First-principles data

According to DFT (PBEsol), the (11-20) trigonal MgSi2SrZn2 surface (space group P-3m1, #164) (8.4 Å thick film) has a surface energy of 0.8 J/m².
According to r2SCAN meta-GGA, the (001) face of lisiguangite (BiCuPtS3) (12.5 Å thick film) has a surface energy of 0.3 J/m².
At the r2SCAN meta-GGA level, the (010) face of monoclinic CaO2 (calcium peroxide) (space group C2/c, #15) (7.1 Å thick film) shows a surface energy of 1.4 J/m².
According to HISS, the (001) surface of Cu2Al (space group I41/amd) (5.6 Å film) (remark: doubtful: it includes the strain energy of another functional's geometry) has a surface energy of 1.6 J/m².
At the DFT (PBEsol) level, the (100) surface of AuSnSb2 (space group Cmmm) (8.8 Å film) shows a surface energy of 0.5 J/m².
At the MACE-MPA-0 (machine-learned potential) level, the (010) monoclinic KO6Pb2Ru surface (space group P2_1/c, #14) (6.3 Å thick film) (remark: doubtful) shows a surface energy of 0.3 J/m².
At the HSE06 hybrid DFT level, the (010) surface of Ga2NP (space group Cm) (3.5 Å film) shows a surface energy of 0.4 J/m².
At the r2SCAN meta-GGA level, the (010) face of monoclinic GeO2 (germania) (space group Cc, #9) (4.5 Å thick film) shows a surface energy of 0.5 J/m².